Computed values

The (110) facet of Co-Ru compound CoRu in P4/mmm (7.2 Å thick) was studied in r²SCAN+rVV10 (remark: doubtful: it includes the strain energy of another functional's geometry), where its surface formation energy equals 3.1 J m⁻². Within PBE+D3(BJ), an isolated sheet of Hf$_3$ZrSe$_7$Te in Cm (1L nanosheet) is found to have a work function φ of 5.0 eV.